Calculated properties

Compound; Symmetry; Method; Mean electron effective mass [electron masses]
AgSeO4; P-1; r²SCAN; 4.20
Tl6TeS2; P31m; r2SCAN+rVV10; 0.66
LaCuMgSe3; P21/m; r²SCAN; 0.53
YUO4; R-3m; r2SCAN+U; 12.00
AmO2F2; R-3m; r2SCAN+rVV10; 11.00
CsCrH4; C2/m; r²SCAN; 1.40
C6H16N2O6; P21; r2SCAN+rVV10; 11.00
SrTiSi3O9; P-6c2; r²SCAN; 5.60
Rb3CdB5O10; P21/c; r²SCAN; 0.60
Ba3VBS7; Pnma; r2SCAN+rVV10; 3.40
Ba2PN3; Cmce; r²SCAN; 0.94
thorium tritelluride; P21/m; r2SCAN+rVV10; 0.33
Ba2GeSe5; P21/c; r2SCAN+rVV10; 0.77
C6H15ClN2S; P-1; r2SCAN+rVV10; 8.90
NaHoP2O7; P21/c; r²SCAN; 0.54
BaSrLaBiO6; P-1; r²SCAN; 0.61
K4Sr2SiP4; Cc; r2SCAN+rVV10; 0.38
Li4BiMnO6; C2; r2SCAN+U; 0.88
C14H12Cl2N2; P21/c; r2SCAN+rVV10; 6.50
TaMnFeGe; F-43m; r²SCAN; 0.55
KTl4I5; Immm; r2SCAN+rVV10; 0.48
LaGd3O4Br4; Amm2; r2SCAN+rVV10; 8.00
YCu2ScO4; P-3m1; r²SCAN; 1.10
Ag2AuNpCl8; P-1; r2SCAN+rVV10; 11.00
SrTcN3; C2/c; r²SCAN; 3.30
CaLaAgS3; Pnma; r²SCAN; 1.80
Sr5Mo2N7; P-1; r²SCAN; 1.80
orthorhombic Y2TiO5; -; r²SCAN; 2.50
Cs2KCa2Cl7; I4/mmm; r2SCAN+rVV10; 0.46
Zn2MnCl6; C2/c; r2SCAN+U+rVV10; 0.51
PaTaVO6; P-31c; r2SCAN+U; 29.00
Rb4NiF6; R-3c; r2SCAN+U; 0.98